Simulation summary

Task: estimate the DFT-PBEsol result for Ag₅LaSe₄ (No. 12) (ε_biax = -1.6% in the (100) plane).
Answer: mean atomic volume 22.9 Å^3/atom